1. Cd2 Ge4 Mn1 Re5 [Cmmm]: optB86b-vdW (remark: not the ground state; doubtful: it includes the strain energy of another functional's geometry) mixing enthalpy with respect to P6/mmm Mn3CdGe2 and P6/mmm Re3CdGe2 -10.99 meV/atom